Computed values

formula	system	functional	remark	log10 of the Eyring rate per bond in s⁻¹ (80 °C, 1 mol/L of etchant)
cleavage of the Si-Si bond in the Si model cluster Si(SiH$_{3}$)$_{2}$(OH)-SiH$_{3}$ by HO$_{2}$⁻ in aqueous solution with retention of the anion's O-O bond	3 further explicit waters, etchant at 1 mol/L, associative path	PBE0-D3(BJ)/SMD//B3LYP-D4	this method missed its lab check; the change with temperature is unreliable	3.6